Task: estimate the rev-vdW-DF2 result for the reaction SiOH* → OH* + Si* on Si-terminated tetragonal MoSi2(112).
Answer: O-Si bond length in the transition state (breaking bond) 1.77 Å, abs(ν_imag) at the TS, rigid slab 159 cm-1, net adsorbate charge at the transition state from Bader analysis -0.19 e and change in forward activation energy on including zero-point energy -0.01 eV